Computed values

Q: What does r2SCAN ΔSCF on r2SCAN+rVV10 geometries give for a surface As atom (bonded to 2 Ga and As; level with the surface's top heavy atom; one of 4 alike) of GaAs(100)-(2×2), ending in As dimers with one H each (remark: its lab check passed, but had no case like this)?
A: The As 3d5/2 relative binding energy (substrate line set to zero) is 0.10 eV, the As 3d5/2 core-level shift excluding final-state screening, relative to the same line of the substrate is 0.00 eV and the ΔBE_final(As 3d5/2) vs. substrate peak is 0.10 eV.